DFT results

reaction Me-amd* → CH3CNCH3* + CH3N* on Ni/Si-terminated NiSi(111), Me-amd: N,N'-dimethylacetamidinate | optB88-vdW//rev-vdW-DF2 (remark: the same calculation in rev-vdW-DF2 missed its lab check) | activation barrier from the adsorbed reactant: 0.48 eV
bcc Mo, Be_{Mo} defect | RPBE (remark: the same calculation in PBEsol missed its lab check) | isotropic principal value of the elastic dipole (positive if it expands the crystal): -7.9 eV
Σ9 (552)/(-1-12)[1-10] asymmetric tilt grain boundary in bcc Nb | r²SCAN + Landauer transport (remark: this method missed its lab check) | specific resistance: 0.559 fΩ m² | mean electron reflection probability (incident from the (552) grain): 50.9 % | mean electron reflection probability (incident from the (-1-12) grain): 51.4 % | Landauer conductance per area: 0.9152 ×10¹⁵ S/m²
a regular O atom near the interface of amorphous HfO2 on amorphous In3GaZn2O8, 0.1 Å into the amorphous HfO2 from interface 2, total charge +1, reaction: O-H → H on another O, sought towards the channel's middle | DFT-r2SCAN (remark: one path at one site in one model; may include a change elsewhere in the stack; not checked against measurements) | forward barrier: 0.35 eV | reverse barrier: 0.91 eV | reaction energy (final less initial state): -0.55 eV
wurtzite GaN with 8.33% Ca and 8.33% Si on the cation sublattice, fully relaxed Ga40Ca4Si4N48 supercell, one special quasi-random structure | DFT (LDA) (remark: the same calculation in r2SCAN+rVV10 missed its lab check) | optical permittivity perpendicular to c: 5.68 | optical permittivity along c: 5.86
m-phase Hf0.5Zr0.5O2 (P21/c) with a silicon content of 6.25% of all cations, coherent with the (111) plane of the polar phase at +1% biaxial strain, in its own most stable orientation, one SQS supercell (Hf15Zr15Si2O64) | DFT-PBEsol (remark: not checked against measurements; the monoclinic phase is strongly distorted) | mean static permittivity (at fixed strain): 27.0 | static permittivity normal to the film (at fixed strain, with its long axis at about 55° to the film's normal, its twofold axis at about 55° to the film's normal and the normal within its acute angle): 22.7 | mean optical permittivity: 5.04 | lowest principal static permittivity (at fixed strain): 18.7 | middle principal static permittivity (at fixed strain): 25.6 | highest principal static permittivity (at fixed strain): 36.5
Mo(CO)4 adsorbed on the Si-terminated (10-11) surface of hexagonal MoSi2 | rev-vdW-DF2 | shortest bond from adsorbate Mo to surface Si: 2.57 Å | shortest bond from adsorbate Mo to surface Mo: 3.07 Å | shortest bond from adsorbate C to surface Mo: 2.09 Å | shortest bond from adsorbate C to surface Si: 2.13 Å | shortest bond from adsorbate O to surface Si: 1.88 Å | shortest bond from adsorbate O to surface Mo: 2.31 Å
reaction Si(CH3)(N(C(CH3)(NCH3))(CH3))* → Me-amd* + SiCH3* on Ni(111), Me-amd: N,N'-dimethylacetamidinate | harmonic transition-state theory on RPBE//rev-vdW-DF2 | log10 of the forward rate constant in s⁻¹ (200 °C): 10.9 | log10 of the forward rate constant in s⁻¹ (300 °C): 11.2 | log10 of the forward rate constant in s⁻¹ (400 °C): 11.5 | log10 of the backward rate constant in s⁻¹ (300 °C, per site at unit coverages): 8.3
Y-doped tetragonal (P42/nmc) ZrO2 with Y on 6.25% of cation sites and compensating vacancies on 1.56% of O sites, coherent with the (001) plane of the polar phase at +1% biaxial strain, in its own most stable orientation, one SQS supercell (Zr30Y2O63) | r²SCAN+rVV10 | effective coordination number of Y: 7.5 | mean bond length of Y: 2.326 Å | effective coordination number of Zr: 6.2 | mean bond length of Zr: 2.146 Å | effective coordination number of O: 3.2 | mean bond length of O: 2.154 Å
TiBr3* dissociation into TiBr2* and Br* on the Si-terminated C49-TiSi2(021) surface (a < c < b) | optB88-vdW//rev-vdW-DF2 (remark: this method puts whole depositions too far uphill; the surface itself rearranges) | reaction energy (each species adsorbed separately): -0.06 eV
chlorine atom replacing selenium in a free-standing 1T-SnSe2 monolayer | dielectric-dependent range-separated hybrid r²SCAN | most stable charge with Fermi level in mid gap: 1 e | highest stable charge: 1 e | lowest stable charge: 0.00 e
Si DB (Ge, O and Si back bonds) + H near the interface of HfO2/SiO2 with Si0.5Ge0.5(001) pseudomorphic to Si, 0.6 Å from interface 1 into the Si0.5Ge0.5, whose upper (001) face abuts SiO2 | DFT-HSE06 (remark: one site in one model; a lower structure may be missing; this method missed its lab check) | binding energy (positive if bound) relative to interstitial H 6.7 Å into the Si0.5Ge0.5 (Fermi level at mid-gap of Si0.5Ge0.5): 2.65 eV | binding energy (positive if bound) relative to interstitial H 6.7 Å into the Si0.5Ge0.5 (Fermi level at the CBM of Si0.5Ge0.5): 2.28 eV